Simulation summary

With scalar-relativistic Hartree-Fock, we obtain for the boron–lutetium neutral-atom pair in isolation (lowest-lying state found, measured from the free-atom dissociation limit) (remark: not checked against measurements) a potential energy of interaction with the atoms 0.15 Å apart of 10516.4 eV, a potential energy of interaction with the atoms 0.2 Å apart of 5791.8 eV, a potential energy of interaction with the atoms 0.25 Å apart of 3503.0 eV, a potential energy of interaction with the atoms 0.3 Å apart of 2276.1 eV, a potential energy of interaction with the atoms 0.35 Å apart of 1544.4 eV and a potential energy of interaction with the atoms 0.4 Å apart of 1074.1 eV. Calculations on the surface reaction CH3N(CH3)CH2CHN(CH3)CH3_ads → CH3N(CH3)CHCHN(CH3)CH3_ads + H_ads on single-crystal Co(0001) with harmonic transition-state theory on r2SCAN+rVV10//rev-vdW-DF2 (remark: the same calculation in rev-vdW-DF2 missed its lab check on barriers) yield a log10 kf(200 °C) in s⁻¹ of 8.9, a log10 kf(300 °C) in s⁻¹ of 9.6, a log10 kf(400 °C) in s⁻¹ of 10.1 and a log10 of the backward rate constant in site⁻¹ s⁻¹ at 300 °C and unit coverages of 6.5. Calculations on the reaction [C4H10O3P]H* + HfCp(NMe2)3 → [C4H10O3P]Hf(C5H5)(NMe2)2* + HNMe2 (HfCp(NMe2)3 = (cyclopentadienyl)tris(dimethylamido)hafnium) at a full inhibitor layer of butylphosphonic acid (bound by BuPO3H2 → PC4H10O3* + ½ H2; 5.7 per nm²) on bare Ru(0001) (1.57 nm² cell) with r2SCAN+rVV10 (remark: not checked against measurements; from a constrained structure, not a true saddle; its electronic state is in doubt; the reference layer relaxed to a lower form) yield an apparent activation energy relative to the separated reactants of 5.58 eV and an Ea from the adsorbed state of 6.22 eV. With B2GP-PLYP-D3(BJ)//ωB97X-D3(BJ), we obtain for the SbO(OH) + O channel of gas-phase SbO2(OH) dissociation (remark: not checked against measurements) a BDE at 0 K of 2.17 eV. With transition-state theory on CCSD(T)//PBE0-D3(BJ), we obtain for the gas-phase reaction TeH(iPr) → Te + C3H8 (remark: not checked against measurements; the products need a change of spin) a log10 k∞ (s⁻¹) at 200 °C of -4.5, a log10 k∞ (s⁻¹) at 300 °C of -1.5 and a log10 k∞ (s⁻¹) at 400 °C of 0.7. With r2SCAN, we obtain for an O atom (bonded to 1 In, 2 Ga and 1 Zn; 2.18 Å from the defect) at an O vacancy (charge +2; the missing O was bonded to 1 In, 1 Ga and 2 Zn; nearest metals Zn at 1.8 Å, Zn at 1.8 Å, Ga at 2.7 Å, In at 3.0 Å and Zn at 3.0 Å) in InGaZnO4 quenched into the amorphous state at 3 K ps⁻¹ (remark: such values missed their lab check; a learned potential made the glass; includes a lasting rearrangement of the glass) a ¹⁷O quadrupolar coupling constant C_Q of -3.16 MHz and a ηQ of 0.88. Calculations on Bi_2 on Si(100)-(2×1) fully terminated by H at one H per dimer atom (not reacted with the substrate) with rev-vdW-DF2 (remark: the same calculation in r2SCAN+rVV10 missed its lab check) yield an energy of the heaped or upright form less the flat-lying form of 0.00 eV. With RPBE//rev-vdW-DF2, we obtain for the reaction SiN(C(CH3)(NCH(CH3)2))(CH(CH3)2)* → iPr-amd* + Si* on Ni-terminated δ-Ni2Si(100) (axes b < a < c) (iPr-amd: N,N'-diisopropylacetamidinate) (remark: not checked against measurements; the surface itself rearranges) a reaction energy with each species adsorbed separately of 0.54 eV. Calculations on Fe_{i} in wurtzite AlN (uncharged, 2 unpaired electrons per defect, mean over crystal directions) with r2SCAN + T-matrix and Boltzmann transport (remark: this method missed its lab check; leaves out scattering by the defect's spin or reorientation) yield a defect density required to reduce the lattice thermal conductivity by 10% at 300 K of 3.9e+18 cm^-3 and a defect density required to reduce the lattice thermal conductivity by 50% at 300 K of 6e+19 cm^-3. Calculations on gaseous SiCl2(OiPr) (name: dichloro(isopropoxo)silicon) with PBE0-D3(BJ)//ωB97X-D3(BJ) (remark: not checked against measurements) yield a VIE of 8.44 eV, an adiabatic ionization potential of 7.13 eV, a vertical EA of 1.23 eV, an EA_adiab of 2.43 eV and an anion vertical electron detachment energy (VEDE) of 3.39 eV. Calculations on the reaction TiCl4* + H* → TiCl3* + HCl* on Si/Ti-terminated C54-TiSi2(131) (axes a < b < c) with RPBE//rev-vdW-DF2 (remark: only an estimate, as no saddle converged; a reactant or product has no intact minimum) yield an activation energy relative to the separately adsorbed reactants of 0.75 eV. With a collision-limit estimate on PBE0-D3(BJ), we obtain for the gas-phase reaction SiI3 → SiI2 + I (remark: not checked against measurements) a common logarithm of an upper bound on the high-pressure-limit rate constant in s⁻¹ at 200 °C of -2.3, a common logarithm of an upper bound on the high-pressure-limit rate constant in s⁻¹ at 300 °C of 1.0 and a common logarithm of an upper bound on the high-pressure-limit rate constant in s⁻¹ at 400 °C of 3.3. With HSE06, we obtain for nitrogen incorporated in place of oxygen in an amorphous oxide of In, Ga and Zn in the atomic ratio 1:2:1 (at an O position whose bonds measured 1.82 and 1.90 Å to Ga and 2.20 Å to In before the defect was introduced) (remark: a learned potential made the glass; not checked against measurements, and a related check on crystals missed; the RPA puts such levels lower in energy; one site in one model) a (+/-) CTL below the CBM of 1.02 eV. With r2SCAN+rVV10, we obtain for rutile TiO2 with 1 Gd for Ti and 1 F for O in 8 formula units (lowest arrangement found, stress-free, space group P1) (remark: not checked against measurements; 4f levels left out) a calculated band gap of 2.60 eV. With r2SCAN+rVV10 with HSE06 band edges, we obtain for Al_{i} in 2H-MoS2 [P6_3/mmc] (remark: a lower state may be missing) a (2+/+) CTL above the VBM of 0.47 eV and a (2+/+) CTL below the CBM of 1.01 eV. With HSE06 (relaxed in HSE06), we obtain for hydrogen interstitial (H_i) in a-In-Ga-Zn-O with In:Ga:Zn = 4:2:3 (mean value over the sites) (remark: a learned potential made the glass; not checked against measurements; leaves out levels buried in the valence band, so may be too shallow; some of its traps are shallow in r2SCAN, and may ionise in a larger cell) a filled Kohn-Sham defect level relative to the conduction band minimum (charge -1, as a hydroxyl beside two trapped electrons) of -0.83 eV. With r2SCAN+rVV10//rev-vdW-DF2, we obtain for solid-phase Fe(CO)5 (molecular crystal, SG C2/c, 2 f.u./primitive cell) (remark: the same calculation in rev-vdW-DF2 missed its lab check on differences between like compounds; melting and decomposition are ignored) a vapour pressure at -100 °C expressed as log₁₀(p/Pa) of -3.9, a vapour pressure at -50 °C expressed as log₁₀(p/Pa) of 0.3, a vapour pressure at 0 °C expressed as log₁₀(p/Pa) of 2.9, a vapour pressure at 25 °C expressed as log₁₀(p/Pa) of 3.8 and a subl. temp. (VP = 1 mmHg) of 256 K. Calculations on a freestanding 2.9 nm (110) film of Mo [Im-3m] (thickness 13 ML, temperature 300 K, current direction [1-1-1]) with r2SCAN (remark: not checked against measurements) yield a ballistic conductance per unit width at E − EF = -0.2 eV of 43.6 G₀/nm, a ballistic conductance per unit width at E − EF = -0.1 eV of 45.3 G₀/nm, a ballistic conductance per unit width at E − EF = +0.1 eV of 48.2 G₀/nm and a ballistic conductance per unit width at E − EF = +0.2 eV of 51.4 G₀/nm. With r2SCAN+rVV10, we obtain for the etch step (*O)SiF3 + COF2(g) → *OCOF + SiF4(g) (COF2 breaking the last Si-O back bond; once the site has reacted with 2 HF) on amorphous SiO2 surface bearing 4.1 OH per square nanometer (initial coordination shell of the reacting Si: 3 F at 1.56, 1.57 and 1.57 Å plus 1 O at 1.60 Å, scissile bond 1.60 Å, supercell area 1.45 nm²) (remark: not checked against measurements; one patch of a glass that a learned potential made; one site of one small amorphous model; the surface is metastable, as it has a lower form) a ΔE_ads prior to reaction (< 0 when bound) of -0.49 eV, a reaction energy from separated reactants to separated products of -0.17 eV, an energy of reaction for the most favourable site examined, with reactants and products at infinite separation of -0.48 eV and a reaction energy from separated reactants to adsorbed products of -0.51 eV. With r2SCAN+rVV10, we obtain for a surface Hf atom (bonded to 6 O, and to F of the adsorbate; 1.3 Å below the adsorbate-free surface's top heavy atom; one of 2 alike) beside intact adsorbed WF6 on pristine (-111) facet of m-HfO2 (surface coverage 0.76 nm⁻²) (remark: at best metastable, as a reacted form is lower) a minimum Hf–O bond length of 2.09 Å, a largest bonded Hf–O distance of 2.21 Å and a hafnium–fluorine bond distance to the adsorbate of 2.12 Å. With rev-vdW-DF2 with HSE06 band edges, we obtain for Hf on Ta's site in ferroelectric LiTaO3 [R3c] (with the pure elements as reservoirs) (remark: not checked against measurements) a midgap formation energy of -0.30 eV and a defect charge state q (EF at midgap) of -1 e. Calculations on B_{Mg} in normal spinel Al2MgO4 with DD-RSH-CAM yield a nearest-neighbor B-O distance (charge state +1) of 1.40 Å, an off-centre displacement of the B atom at charge +1 of 0.69 Å, a nearest-neighbor B-O distance (charge state -1) of 1.47 Å and an off-centre displacement of the B atom at charge -1 of 1.16 Å. With B2GP-PLYP-D3(BJ)//ωB97X-D3(BJ), we obtain for the gas-phase EI fragmentation CH2FI + e⁻ → [CH2I]⁺ + F + 2e⁻ (remark: this method's mean absolute error is over its lab check's limit) a thermochemical threshold Eth(0 K) of 12.82 eV. With LAK ΔSCF on r2SCAN geometries, we obtain for a Zn atom (with a share of the trapped electrons; neighbours O at 1.93, 1.95 and 2.02 Å; nearest metal In at 2.64 Å; 2.88 Å from the defect) at interstitial H (charge -1; as a hydroxyl; nearest metals Zn at 2.4 Å, Zn at 2.6 Å, Zn at 2.7 Å, Zn at 2.7 Å and Zn at 2.9 Å) in a-InZnO (In:Zn = 1:1) (remark: not checked against measurements; a learned potential made the glass; it may ionize in a larger cell; metals trap two of the electrons, and in HSE06 such forms are almost never as stable as charge +1; includes a lasting rearrangement of the glass; without the cell's charged background, about 0.2 eV higher per unit of positive charge) a Zn 2p core-level shift (CLS) from the mean Zn binding energy in the pristine film of -0.47 eV.